Simulation summary

Task: estimate the r2SCAN meta-GGA result for CdAlSbTe [R3m].
Answer: κL along a at 300 K (BTE, r2SCAN) 9.83 W/m-K, lattice contribution to the thermal conductivity along b at 300 K (Boltzmann transport, r2SCAN meta-GGA) 9.83 W/m-K, lattice thermal conductivity along [001] at 300 K obtained by solving the BTE with r2SCAN force constants 7.02 W/m-K, phonon MFP at 50% of cumulative κL at 300 K from the Boltzmann transport equation with r2SCAN 62.0 nm, mean κ_lat at 300 K with no phonon–isotope scattering (r2SCAN phonon BTE) 9.08 W/m-K and fractional four-phonon contribution to the inverse lifetime of heat-carrying phonons at 300 K from Boltzmann transport theory at the r2SCAN level 19.7 %

Task: estimate the r2SCAN meta-GGA result for NdSc(PO4)2 [I-4m2].
Answer: κL along a at 300 K (BTE, r2SCAN) 3.88 W/m-K, lattice contribution to the thermal conductivity along b at 300 K (Boltzmann transport, r2SCAN meta-GGA) 3.88 W/m-K, lattice thermal conductivity along [001] at 300 K obtained by solving the BTE with r2SCAN force constants 4.13 W/m-K, phonon MFP at 50% of cumulative κL at 300 K from the Boltzmann transport equation with r2SCAN 14.2 nm, mean κ_lat at 300 K with no phonon–isotope scattering (r2SCAN phonon BTE) 3.98 W/m-K and fractional four-phonon contribution to the inverse lifetime of heat-carrying phonons at 300 K from Boltzmann transport theory at the r2SCAN level 9.0 %